DFT results

rVV10 gives C8H12O4 (P-1, #2) (at 6 GPa) a lowest Γ-point phonon frequency excluding acoustic modes (imaginary reported as negative) of 102.9 cm^-1. SevenNet-0 (machine-learned potential) gives As1 F1 O4 Sn1 (C2/m, #12) a lowest Γ-point phonon frequency excluding acoustic modes (imaginary reported as negative) of -79.10 cm^-1. SevenNet-0 (machine-learned potential) predicts that Hg4 S4 Se1 Zn1 (R3m, #160) has a lowest Γ-point phonon frequency excluding acoustic modes (imaginary reported as negative) of 17.49 cm^-1. PBEsol gives Au2 Mn1 Sn1 (Fm-3m, #225) a lowest Γ-point phonon frequency excluding acoustic modes (imaginary reported as negative) of 79.87 cm^-1.